{"compound": "ZnEt2 adsorbed on bare Ge(100), with buckled dimers (p(2×2))", "system": "coverage 0.78 per nm², intact", "method": "r²SCAN+rVV10", "remark": "at best metastable, as a reacted form is lower in r2SCAN+rVV10", "minimum non-bonding separation of adsorbate Zn from surface Ge [angstrom]": 3.27, "maximum adsorption-induced Zn–C bond length change [angstrom]": 0.021, "maximum adsorption-induced C–H bond length change [angstrom]": 0.010}
{"compound": "the Σ29 (423)[11-2] symmetric tilt grain boundary in fcc Ag", "method": "r2SCAN", "closest Ag-Ag approach [angstrom]": 2.70}
{"compound": "amorphous form of InGaZnO4", "system": "Zn atom (bonded to 4 O; to 5 O without the defect; 3.46 Å from the defect) at interstitial H (charge -1; as H on metal; nearest metals Ga at 1.6 Å, Zn at 1.7 Å, In at 2.9 Å, Zn at 3.0 Å and Zn at 3.5 Å)", "method": "r2SCAN", "remark": "such values missed their lab check; a learned potential made the glass; usually not the lowest form at this charge; includes a lasting rearrangement of the glass", "⁶⁷Zn quadrupolar coupling constant C_Q [MHz]": 25.4, "asymmetry η_Q of the quadrupole coupling tensor": 0.67}
{"compound": "scission of the Si-N bond of Si(OH)3-N(SiH3)2 (a Si3N4 model cluster) by NH2O⁻ in aqueous solution", "system": "3 further explicit waters, etchant at 1 mol/L, associative path", "method": "r²SCAN-D4/SMD//B3LYP-D4", "remark": "this method missed its lab check", "G(reactant complex) − G(separated reactants) at 25 °C [kJ/mol]": -33.2, "ΔG_TS1 relative to the sum of the isolated reactants (Si–O bond making, T = 25 °C) [kJ/mol]": 10.7, "Gibbs free energy of the intermediate (adduct) relative to the separated reactants at 25 °C [kJ/mol]": -4.0, "ΔG of TS2 vs. separated reactants (Si–N cleavage, 25 °C) [kJ/mol]": 37.8, "relative Gibbs energy of the post-reaction complex (25 °C, separated reactants as zero) [kJ/mol]": -42.3}
{"compound": "vacancy-compensated Cd-doped Pca2₁ HfO2, Cd on 6.25% of cation sites and vacancies on 3.12% of O sites", "system": "stress-free, one quasi-random Hf30Cd2O62 cell, single domain, axis 1 the long one and 3 along the polarization as counted from fluorite", "method": "HSE06", "remark": "not checked against measurements", "33 component of the piezoelectric stress tensor e [C/m2]": -1.00, "31 component of the piezoelectric stress tensor e [C/m2]": -1.46, "32 component of the piezoelectric stress tensor e [C/m2]": -1.32, "15 component of the piezoelectric stress tensor e [C/m2]": -0.22, "24 component of the piezoelectric stress tensor e [C/m2]": 0.43}
{"compound": "Ti in place of one Ir atom in the top plane of the Ir(100) surface", "method": "rev-vdW-DF2", "remark": "the real surface reconstructs, unlike this one", "signed vertical distance of Ti above the clean slab's top atoms [angstrom]": 0.11, "off-site displacement of Ti [angstrom]": 0.11, "minimum Ti–Ir interatomic distance [angstrom]": 2.68, "QTAIM charge of Ti [e]": 1.37, "largest atomic displacement in the host lattice [angstrom]": 0.06}
{"compound": "amorphous SiO2 with 4.1×10¹⁴ OH/cm²", "system": "reaction OH* + PhSH → SPh* + H2O (PhSH = benzenethiol), 1.45 nm² cell", "method": "ωB97M-V//r²SCAN+rVV10", "remark": "r2SCAN+rVV10 missed its lab check on barriers; one patch of a glass that a learned potential made; the slab has a lower form", "activation barrier from the adsorbed state [eV]": 1.96, "transition-state energy relative to the separated reactants [eV]": 0.98}
{"compound": "gas-phase dissociative electron attachment e⁻ + BH2(OiPr) → BH(OiPr) + H⁻", "method": "CCSD(T)//ωB97X-D3(BJ)", "remark": "not checked against measurements", "thermochemical threshold at 0 K [eV]": 3.70}
{"compound": "gas-phase dissociative attachment (e + SnF(NH2) → NH2 + SnF⁻)", "method": "B2GP-PLYP-D3(BJ)//ωB97X-D3(BJ)", "remark": "not checked against measurements", "thermochemical threshold at 0 K [eV]": 2.29}
{"compound": "N at the Σ3 (111)[1-10] symmetric tilt grain boundary in bcc Mo", "system": "interstitial, 1.45 solute atoms per nm²", "method": "PBEsol + Landauer transport", "remark": "the same calculation in r2SCAN missed its lab check on pure metals' clean boundaries; may not be converged", "excess specific resistance relative to the clean boundary [fΩ m²]": 0.043, "specific resistance [fΩ m²]": 0.813, "electron reflection coefficient R (mean) [%]": 50.4, "G/A (Landauer) [×10¹⁵ S/m²]": 0.6207}
{"compound": "dissociation of Mo(HN(CH3)2)(NH)* into Mo(NH)* and HN(CH3)2* on Mo/N-terminated β-Mo2N(001)", "method": "r²SCAN+rVV10//rev-vdW-DF2", "remark": "this method puts whole depositions too far uphill; the program warned about an electronic state", "ΔE_rxn (species adsorbed separately) [eV]": 0.30}
{"compound": "amorphous Al2O3 with 7.2×10¹⁴ OH/cm²", "system": "reaction [C2H3O2]* + Mo(PhEt)2 → [C2H3O2]Mo(PhEt)* + PhEt (Mo(PhEt)2 = bis(ethylbenzene)molybdenum) at a full inhibitor layer of acetic acid (bound by AcOH + OH* → C2H3O2* + H2O; 5.4 per nm²), less one molecule per cell,, 1.11 nm² cell", "method": "r²SCAN+rVV10", "remark": "not checked against measurements; one patch of a glass that a learned potential made; the reference layer relaxed to a lower form; the slab has a lower form", "overall reaction energy, separated reactants to separated products [eV]": 1.15}
{"compound": "monoclinic ZrO2", "system": "La_Zr, charge +2, spin 3/2, about C1 symmetry, nucleus: La with 7 O at 2.35 to 2.42 Å, part of the defect, 4.33 Å from the atom with the most spin", "method": "PBEsol on HSE06 geometries", "remark": "a lower, rearranged state exists; the isotropic part lacks core polarization", "isotropic HFCC for lanthanum-139 [MHz]": 53.2, "anisotropic ¹³⁹La hyperfine coupling constant b (A∥ = a + 2b) [MHz]": -10.3}
{"compound": "perovskite cell of 8 CaTiO3 units with co-substitution of 2 Ca by La and 2 Ti by Ga", "system": "one quasi-random cell, stress-free, space group Pm", "method": "r²SCAN+rVV10", "remark": "not checked against measurements", "VBM O fraction": 0.94, "Ti character of the CBM": 0.94}
{"compound": "amorphous form of Ga2O3", "system": "O atom (bonded to 3 Ga at 1.87 to 1.99 Å), defect-free, quenched sample 3", "method": "r2SCAN", "remark": "such values missed their lab check; a learned potential made the glass", "¹⁷O quadrupole coupling constant (C_Q) [MHz]": 4.59, "asymmetry η_Q of the quadrupole coupling tensor": 0.34}
{"compound": "gas-phase reaction Zn(C2H5)(acac) → Zn(acac) + C2H5", "system": "acac: acetylacetonate", "method": "rev-vdW-DF2//PBE0-D3(BJ)", "remark": "not checked against measurements", "ΔH_r(T = 298 K) [kJ/mol]": 272.8}
{"compound": "gas-phase reaction SiH → Si + H", "method": "a collision-limit estimate on CCSD(T)//PBE0-D3(BJ)", "remark": "not checked against measurements", "log10(k∞,max/s⁻¹) at 200 °C": -17.7, "log10(k∞,max/s⁻¹) at 300 °C": -12.0, "log10(k∞,max/s⁻¹) at 400 °C": -8.0}
{"compound": "Pt", "space_group": "Fm-3m", "system": "interstitial F, under 1 bar each of HF and H2, if no compound forms", "method": "r2SCAN", "remark": "not checked against measurements; run without spin, though r2SCAN would give the crystal moments", "log10 of the fluorine solubility (atoms per host atom) at 100 °C": -72.7, "log10 of the fluorine solubility (atoms per host atom) at 400 °C": -42.2, "log10 of the fluorine solubility (atoms per host atom) at 800 °C": -28.0}
{"compound": "β-Si3N4", "space_group": "P6_3/m", "system": "Re_Si, net spin 0 μB at charge -3 and 1 μB at charge -4", "method": "HISS", "remark": "one charge is never the lowest (negative U); an unsure charge correction; such barriers missed their lab check, and real ones can be far lower", "classical e⁻ capture barrier (CCD curve crossing, q_initial = -3) [eV]": 0.07, "Marcus barrier height for electron trapping at the defect with charge -3 [eV]": 0.08}
{"compound": "clean (110) surface of NiAl", "system": "surface Ni atom (bonded to H, 6 Al and 4 Ni; 0.2 Å below the adsorbate-free surface's top heavy atom; one of 2 alike) beside reacted HBr (split into Br (on Al and Ni) and H (on Ni)), coverage 1.08 per nm²", "method": "r²SCAN on r²SCAN+rVV10 geometries", "remark": "other products may be lower", "ground-state Bader charge of Ni [e]": -1.46, "Bader charge of Ni with the core hole (hole charge included) [e]": -0.69}
{"compound": "gas-phase ion-pair formation e⁻ + MoO2Cl(NEt2) → MoO2Cl⁻ + NEt2⁺ (rearranged) + e⁻", "method": "PBE0-D3(BJ)//ωB97X-D3(BJ)", "remark": "not checked against measurements; a ground state's spin is unsure", "thermochemical threshold at 0 K [eV]": 6.31}
{"compound": "Rh(CH3CH(CH2)CH3)F3 adsorbed on Al/Rh-terminated RhAl(110)", "method": "optB88-vdW//rev-vdW-DF2", "remark": "the same calculation in rev-vdW-DF2 missed its lab check", "formation energy relative to Rh(s), CH4(g), HF(g) and H2(g) [eV]": 0.40}
{"compound": "polar o-ZrO2 co-doped on the cation sublattice with La (12.5%) and Ta (12.5%)", "system": "stress-free, one quasi-random Zr24La4Ta4O64 cell, single domain, axis 1 the long one and 3 along the polarization as counted from fluorite", "method": "LDA", "remark": "not checked against measurements", "C44 [GPa]": 68, "C55 [GPa]": 58, "C66 [GPa]": 95}
{"compound": "interstitial H near the interface of Al2O3 on As-terminated In0.5Ga0.5As(001)", "system": "1.2 Å into the In0.5Ga0.5As from interface 2, the lower As-terminated (001) face of In0.5Ga0.5As against Al2O3, bonded to 1 As at charge +1, bonded to 1 As at charge -1, Fermi level at the VBM of In0.5Ga0.5As, against H2 molecules", "method": "HISS", "remark": "one site in one model; includes a wider rearrangement of the stack; not checked against measurements", "formation energy (q = -1) [eV]": 0.68}
{"compound": "otherwise hydrogen-terminated Si(001) 2x1 surface", "system": "reaction SiHCl3(g) → SiHCl2* + Cl* (dissociative adsorption; SiHCl2 goes to the Ge atom and Cl to the Si atom) at the two atoms of one dimer (bare Si and bare Ge), 2.36 nm² cell", "method": "RPBE//r²SCAN+rVV10", "remark": "r2SCAN+rVV10 missed its lab check on barriers", "activation energy from the adsorbed state [eV]": 0.35, "transition-state energy relative to the separated reactants [eV]": 0.51, "barrier for the reverse reaction [eV]": 1.73, "ΔE‡_overall, largest rise from any state to a subsequent one [eV]": 0.51}
{"compound": "one tungsten atom on free-standing monolayer 1H-MoS2 with one molybdenum vacancy", "method": "HSE06+rVV10 on r²SCAN+rVV10 geometries", "remark": "the same calculation in r2SCAN+rVV10 missed its lab check", "E_b at the lowest-energy site, relative to the free atom (positive = bound) [eV]": 16.60, "ΔE_min (ref. adatom on pristine sheet) [eV]": -14.76}
{"compound": "gas-phase ion-pair dissociation e⁻ + AsOCl3 → AsCl3⁺ + O⁻ + e⁻", "method": "r²SCAN-D4//ωB97X-D3(BJ)", "remark": "not checked against measurements", "thermochemical threshold at 0 K [eV]": 11.79}
{"compound": "3C-SiC (F-43m) with Ga on 0.926% of the C sites (4.5×10²⁰ cm⁻³)", "system": "periodic array of neutral dopants, at the undoped r2SCAN lattice, no spin-orbit coupling", "method": "r2SCAN", "remark": "not checked against measurements", "calculated ΔE_g on doping (host-like band edges) [eV]": 0.083}
{"compound": "gaseous NiCl2(NHMe2)⁺", "system": "quartet, in loosely held pieces, cation of: dichloro(dimethylamine)nickel", "method": "B2GP-PLYP-D3(BJ)//ωB97X-D3(BJ)", "remark": "a ground state's spin is unsure", "change in electronic energy from quartet to doublet [eV]": 0.13}
{"compound": "a Si dangling bond (backed by three C) near the interface of nitrided SiO2 on the polar faces of 4H-SiC", "system": "0.7 Å into the 4H-SiC from interface 1, the Si face, (0001), of 4H-SiC against nitrided SiO2, total charge 0, reaction: Si• + H2O → Si-OH + H", "method": "LC-ωPBE", "remark": "one path at one site in one model; the bonds that change differ from those named; not checked against measurements", "initial-state energy relative to the isolated neutral dangling bond and gas-phase H2O [eV]": 0.13, "transition-state energy relative to the isolated neutral dangling bond and gas-phase H2O [eV]": 1.19, "final-state energy relative to the isolated neutral dangling bond and gas-phase H2O [eV]": -0.03}
{"compound": "NiCl2/SiH4 thermal ALD process for Ni2Si on Ni-terminated δ-Ni2Si(100) (indexed with b < a < c)", "system": "doses: 10 Pa for 2 s then 100 Pa for 10 s, with 5 s purges", "method": "a mean-field microkinetic model on rev-vdW-DF2 (worse than guessing on published processes)", "remark": "this model missed its lab check; growth from the precursor alone may be false; some by-products' volatility is assumed; saturation is unsure, as dense layers rebuild the surface; by-products leave only because the model's crowding weakens their binding; unlimited, CVD-like growth from an endless supply of gas, off the film's composition, with solid NiCl2 favoured; the amount may depend on the film's assumed reach; growth may be false, as a reactant would probably just condense", "net growth per cycle (GPC) of Ni at 200 °C [atoms/nm²]": 32, "net growth per cycle (GPC) of Si at 200 °C [atoms/nm²]": 64}
{"compound": "gas-phase reaction CoCp(CO) + C6H5OH → CoH(OC6H5)Cp(CO)", "system": "second reactant: a molecular model of a phenolic hydroxyl; surface modeled: an oxidised carbon mask, or a resist", "method": "ωB97X-D3(BJ)", "q_Hirshfeld(Co) in the product [e]": 0.12}